With HSE06 + spin-orbit coupling, we obtain for electron carriers in WSe2 (space group P6_3mc, hexagonal) a highest power factor over relaxation time (with a coefficient of at least 100 microvolt per K, 300 K) of 13 ×10¹⁰ W/(m K² s).